First-principles data

| Crystal | Symmetry | System | Method | Result |
|---|---|---|---|---|
| TaNi2LuO6 | R3 | - | GGA-PBEsol | elastic Debye temperature 411.4 K |
| MnNbZn4 | F-43m | on the lattice of TiNbZn4 | PBEsol+DMFT | calculated band gap 0.00 eV |
| Nb5Sb | Cmmm | - | PET-MAD-S 1.6 (machine-learned potential) | formation energy -0.16 eV/atom |
| W3Cu2Al4 | C2/m | - | r²SCAN | mean distance from the W site to its 14 nearest neighbours 2.800 Å |
| GaIn3As4 | Amm2 | - | vdW-DF3-opt1 | volume 28.6 Å³/atom |
| Ga3YN4 | Pmm2 | - | GFN1-xTB (tight binding) | shear modulus (Hill average) 24.69 GPa; Young's modulus (Hill average) 67.84 GPa; Poisson's ratio (Hill average) 0.374; longitudinal speed of sound in a polycrystal 4.497 km/s; transverse speed of sound in a polycrystal 2.020 km/s; elastic Debye temperature 295.1 K |
| CS2 | Pbcn | - | GW (G0W0 from HSE06) | calculated smallest direct gap 6.271 eV |
| Nb2FeS6 | Cc | - | r2SCAN+rVV10 | formation energy -1.00 eV/atom |
| TaSn2AlO6 | Fm-3m | - | r²SCAN | reflectance at 589 nm 23.78 %; refractive index at 589 nm 2.904; refractive index at 193 nm 1.598; extinction coefficient at 193 nm 2.291 |
| SrBaSe2O8 | P-3m1 | - | r²SCAN | shear modulus (Hill average) 17.14 GPa; Young's modulus (Hill average) 46.03 GPa; elastic constant C11 74.97 GPa; elastic constant C12 41.12 GPa; elastic constant C13 33.58 GPa |
| ZnCuO2 | P3m1 | - | r²SCAN | density of states within about 0.2 eV of the Fermi level 0.665 states/eV per atom; mean Fermi velocity 2.213 10⁵ m/s |
| CrZrN2 | C2/m | spins 120° spiral | GGA-PBEsol | magnetic moment 0.00 μB/atom |
| TaSn3TeSe7 | Pm | - | LDA | calculated band gap 0.00 eV |
| In6WO12 | R-3 | +5.4% shear strain between [1-100] and [0001] | r²SCAN | hole mass (harmonic mean over directions) 2.468 m_e; energy relative to the unstrained cell 9.193 meV/atom; shear stress 4.412 GPa |
| rhombohedral double perovskite BiBa2SbO6 | - | +1% biaxial strain in the (0001) plane | GW (G0W0 from HSE06) | onset of strong absorption (10 per μm) 4.487 eV; reflectance at 589 nm 13.15 %; refractive index at 589 nm 2.138; extinction coefficient at 589 nm 0.000; refractive index at 193 nm 2.248; extinction coefficient at 193 nm 1.010 |
| LuTaO4 | Cmc21 | - | HSE06 | calculated band gap 5.06 eV |